Simulation summary

tetragonal Mg2Ni2PtZn5 [P4/mbm] / r2SCAN meta-GGA / Ni 3d PDOS at E_F (states/eV/Ni atom) 0.41 / Pt 5d PDOS at E_F (states/eV/Pt atom) 0.17 / Zn 3d PDOS at E_F (states/eV/Zn atom) 0.007
rhombohedral Mg5Bi [R32] / r2SCAN meta-GGA / Bi 6s PDOS at E_F (states/eV/Bi atom) 0.012 / Bi 6p PDOS at E_F (states/eV/Bi atom) 0.54
SrIrSi2 [Cmcm] / r2SCAN meta-GGA / Sr 4d PDOS at E_F (states/eV/Sr atom) 0.34 / Ir 5d PDOS at E_F (states/eV/Ir atom) 0.42 / Si 3p PDOS at E_F (states/eV/Si atom) 0.32
Ca4MgZn5 [P4/mmm] / r2SCAN meta-GGA / Ca 3d PDOS at E_F (states/eV/Ca atom) 0.64 / Zn 3d PDOS at E_F (states/eV/Zn atom) 0.006